DFT results

GdPt2Si (space group Pnma, No. 62), 155Gd Mössbauer parameters | r2SCAN | Gd Mössbauer isomer shift with respect to a source in SmPd3: 0.37 mm/s | Gd Mössbauer quadrupole coupling constant e²qQ: -3.87 mm/s | V_zz(Gd): -8.78 ×10²¹ V/m² | EFG asymmetry (Gd): 0.28
BaGdI4 (space group C2/c, No. 15), 155Gd Mössbauer parameters | r2SCAN+rVV10 | Gd Mössbauer isomer shift with respect to a source in SmPd3: 0.83 mm/s | Gd Mössbauer quadrupole coupling constant e²qQ: -7.06 mm/s | V_zz(Gd): -16.0 ×10²¹ V/m² | EFG asymmetry (Gd): 0.10
RbGdMgTe3 (space group Cmcm, No. 63), 155Gd Mössbauer parameters | r2SCAN+rVV10 | Gd Mössbauer isomer shift with respect to a source in SmPd3: 0.54 mm/s | Gd Mössbauer quadrupole coupling constant e²qQ: 3.05 mm/s | V_zz(Gd): 6.94 ×10²¹ V/m² | EFG asymmetry (Gd): 0.15
GdMnCl6 (space group C2, No. 5), 155Gd Mössbauer parameters | r2SCAN+rVV10 | Gd Mössbauer isomer shift with respect to a source in SmPd3: 0.51 mm/s | Gd Mössbauer quadrupole coupling constant e²qQ: 3.53 mm/s | V_zz(Gd): 8.02 ×10²¹ V/m² | EFG asymmetry (Gd): 0.24
LaGdO2I2 (space group P4mm, No. 99), 155Gd Mössbauer parameters | r2SCAN+rVV10 | Gd Mössbauer isomer shift with respect to a source in SmPd3: 0.56 mm/s | Gd Mössbauer quadrupole coupling constant e²qQ: 8.10 mm/s | V_zz(Gd): 18.4 ×10²¹ V/m² | EFG asymmetry (Gd): 0.00
GdCoGa5 (space group P4/mmm, No. 123), 155Gd Mössbauer parameters | r2SCAN | Gd Mössbauer isomer shift with respect to a source in SmPd3: 0.56 mm/s | Gd Mössbauer quadrupole coupling constant e²qQ: -0.28 mm/s | V_zz(Gd): -0.64 ×10²¹ V/m² | EFG asymmetry (Gd): 0.54
GdRuO4 (space group C2/c, No. 15), 155Gd Mössbauer parameters | r2SCAN | Gd Mössbauer isomer shift with respect to a source in SmPd3: 0.54 mm/s | Gd Mössbauer quadrupole coupling constant e²qQ: -8.16 mm/s | V_zz(Gd): -18.5 ×10²¹ V/m² | EFG asymmetry (Gd): 0.07
KGdGeS4 (space group P21), 155Gd Mössbauer spectrum | r2SCAN+rVV10 | Gd Mössbauer isomer shift with respect to a source in SmPd3: 0.55 mm/s | Gd Mössbauer quadrupole coupling constant e²qQ: -3.45 mm/s | V_zz(Gd): -7.85 ×10²¹ V/m² | EFG asymmetry (Gd): 0.65
GdTeI (space group Pmmn, No. 59), 155Gd Mössbauer parameters | r2SCAN+rVV10 | Gd Mössbauer isomer shift with respect to a source in SmPd3: 0.54 mm/s | Gd Mössbauer quadrupole coupling constant e²qQ: 1.36 mm/s | V_zz(Gd): 3.10 ×10²¹ V/m² | EFG asymmetry (Gd): 0.12
GdTaO4 (gadolinium tantalate) (space group Cmc2_1, No. 36), 155Gd Mössbauer parameters | r2SCAN | Gd Mössbauer isomer shift with respect to a source in SmPd3: 0.60 mm/s | Gd Mössbauer quadrupole coupling constant e²qQ: 11.57 mm/s | V_zz(Gd): 26.3 ×10²¹ V/m² | EFG asymmetry (Gd): 0.13
RbGdMo2O8 (space group P-3m1), 155Gd Mössbauer spectrum | r2SCAN | Gd Mössbauer isomer shift with respect to a source in SmPd3: 0.53 mm/s | Gd Mössbauer quadrupole coupling constant e²qQ: -4.43 mm/s | V_zz(Gd): -10.1 ×10²¹ V/m² | EFG asymmetry (Gd): 0.00
KGdSiTe4 (space group P2_1, No. 4), 155Gd Mössbauer parameters | r2SCAN+rVV10 | Gd Mössbauer isomer shift with respect to a source in SmPd3: 0.59 mm/s | Gd Mössbauer quadrupole coupling constant e²qQ: -2.65 mm/s | V_zz(Gd): -6.02 ×10²¹ V/m² | EFG asymmetry (Gd): 0.40
RbGdAgTe3 (space group Cmcm, No. 63), 155Gd Mössbauer parameters | r2SCAN+rVV10 | Gd Mössbauer isomer shift with respect to a source in SmPd3: 0.53 mm/s | Gd Mössbauer quadrupole coupling constant e²qQ: -2.35 mm/s | V_zz(Gd): -5.35 ×10²¹ V/m² | EFG asymmetry (Gd): 0.90
GdNpCl6 (space group C2, No. 5), 155Gd Mössbauer parameters | r2SCAN+rVV10 | Gd Mössbauer isomer shift with respect to a source in SmPd3: 0.54 mm/s | Gd Mössbauer quadrupole coupling constant e²qQ: 1.96 mm/s | V_zz(Gd): 4.44 ×10²¹ V/m² | EFG asymmetry (Gd): 0.42
GdCoAl4Si2 (space group P4/mmm, No. 123), 155Gd Mössbauer parameters | r2SCAN | Gd Mössbauer isomer shift with respect to a source in SmPd3: 0.71 mm/s | Gd Mössbauer quadrupole coupling constant e²qQ: 3.70 mm/s | V_zz(Gd): 8.40 ×10²¹ V/m² | EFG asymmetry (Gd): 0.02
Gd2Ir2Cu (space group Immm, No. 71), 155Gd Mössbauer parameters | r2SCAN | Gd Mössbauer isomer shift with respect to a source in SmPd3: 0.13 mm/s | Gd Mössbauer quadrupole coupling constant e²qQ: -5.86 mm/s | V_zz(Gd): -13.3 ×10²¹ V/m² | EFG asymmetry (Gd): 0.86
GdHfN2 (space group R-3m), 155Gd Mössbauer spectrum | r2SCAN | Gd Mössbauer isomer shift with respect to a source in SmPd3: 0.50 mm/s | Gd Mössbauer quadrupole coupling constant e²qQ: -4.46 mm/s | V_zz(Gd): -10.1 ×10²¹ V/m² | EFG asymmetry (Gd): 0.03
Rb2GdF6 (space group P-62m, No. 189), 155Gd Mössbauer parameters | r2SCAN | Gd Mössbauer isomer shift with respect to a source in SmPd3: 0.62 mm/s | Gd Mössbauer quadrupole coupling constant e²qQ: -1.46 mm/s | V_zz(Gd): -3.31 ×10²¹ V/m² | EFG asymmetry (Gd): 0.00
Gd2ZnSb4 (space group P-4m2, No. 115), 155Gd Mössbauer parameters | r2SCAN+rVV10 | Gd Mössbauer isomer shift with respect to a source in SmPd3: 0.64 mm/s | Gd Mössbauer quadrupole coupling constant e²qQ: 2.32 mm/s | V_zz(Gd): 5.26 ×10²¹ V/m² | EFG asymmetry (Gd): 0.96
GdNbO4 (gadolinium niobate) (space group I4_1/a, No. 88), 155Gd Mössbauer parameters | r2SCAN | Gd Mössbauer isomer shift with respect to a source in SmPd3: 0.56 mm/s | Gd Mössbauer quadrupole coupling constant e²qQ: -1.93 mm/s | V_zz(Gd): -4.37 ×10²¹ V/m² | EFG asymmetry (Gd): 0.00
GdCuAl (space group P-62m, No. 189), 155Gd Mössbauer parameters | r2SCAN | Gd Mössbauer isomer shift with respect to a source in SmPd3: 0.31 mm/s | Gd Mössbauer quadrupole coupling constant e²qQ: 1.66 mm/s | V_zz(Gd): 3.76 ×10²¹ V/m² | EFG asymmetry (Gd): 0.56
KBaGdWO6 (space group F-43m, No. 216), 155Gd Mössbauer parameters | r2SCAN | Gd Mössbauer isomer shift with respect to a source in SmPd3: 0.47 mm/s | Gd Mössbauer quadrupole coupling constant e²qQ: 0.00 mm/s
GdScS3 (space group Pnma, No. 62), 155Gd Mössbauer parameters | r2SCAN | Gd Mössbauer isomer shift with respect to a source in SmPd3: 0.57 mm/s | Gd Mössbauer quadrupole coupling constant e²qQ: -6.06 mm/s | V_zz(Gd): -13.8 ×10²¹ V/m² | EFG asymmetry (Gd): 0.57
RaGdAgSe3 (space group Cmcm, No. 63), 155Gd Mössbauer parameters | r2SCAN+rVV10 | Gd Mössbauer isomer shift with respect to a source in SmPd3: 0.56 mm/s | Gd Mössbauer quadrupole coupling constant e²qQ: 2.21 mm/s | V_zz(Gd): 5.01 ×10²¹ V/m² | EFG asymmetry (Gd): 0.17
BaGdCo2O5 (space group P4/mmm), 155Gd Mössbauer spectrum | r2SCAN | Gd Mössbauer isomer shift with respect to a source in SmPd3: 0.55 mm/s | Gd Mössbauer quadrupole coupling constant e²qQ: -1.73 mm/s | V_zz(Gd): -3.93 ×10²¹ V/m² | EFG asymmetry (Gd): 0.03
TlGd(CO3)2 (space group C2/c, No. 15), 155Gd Mössbauer parameters | r2SCAN | Gd Mössbauer isomer shift with respect to a source in SmPd3: 0.61 mm/s | Gd Mössbauer quadrupole coupling constant e²qQ: -4.41 mm/s | V_zz(Gd): -10.0 ×10²¹ V/m² | EFG asymmetry (Gd): 0.80
KGdZnSe3 (space group Cmcm, No. 63), 155Gd Mössbauer parameters | r2SCAN+rVV10 | Gd Mössbauer isomer shift with respect to a source in SmPd3: 0.52 mm/s | Gd Mössbauer quadrupole coupling constant e²qQ: 3.36 mm/s | V_zz(Gd): 7.63 ×10²¹ V/m² | EFG asymmetry (Gd): 0.17
Pb2GdSbO6 (space group C2/m, No. 12), 155Gd Mössbauer parameters | r2SCAN | Gd Mössbauer isomer shift with respect to a source in SmPd3: 0.49 mm/s | Gd Mössbauer quadrupole coupling constant e²qQ: -4.25 mm/s | V_zz(Gd): -9.66 ×10²¹ V/m² | EFG asymmetry (Gd): 0.65
C12H9GdN2O8 (space group Cc, No. 9), 155Gd Mössbauer parameters | r2SCAN+rVV10 | Gd Mössbauer isomer shift with respect to a source in SmPd3: 0.56 mm/s | Gd Mössbauer quadrupole coupling constant e²qQ: 2.05 mm/s | V_zz(Gd): 4.65 ×10²¹ V/m² | EFG asymmetry (Gd): 0.23
GdPd2Al3 (space group P6/mmm), 155Gd Mössbauer spectrum | r2SCAN | Gd Mössbauer isomer shift with respect to a source in SmPd3: 0.49 mm/s | Gd Mössbauer quadrupole coupling constant e²qQ: 5.49 mm/s | V_zz(Gd): 12.5 ×10²¹ V/m² | EFG asymmetry (Gd): 0.01
NaSr3Gd(PO4)3F (space group P-3), 155Gd Mössbauer spectrum | r2SCAN | Gd Mössbauer isomer shift with respect to a source in SmPd3: 0.63 mm/s | Gd Mössbauer quadrupole coupling constant e²qQ: -2.82 mm/s | V_zz(Gd): -6.41 ×10²¹ V/m² | EFG asymmetry (Gd): 0.00
Gd3CuAl3Ge2 (space group P-62m), 155Gd Mössbauer spectrum | r2SCAN | Gd Mössbauer isomer shift with respect to a source in SmPd3: 0.46 mm/s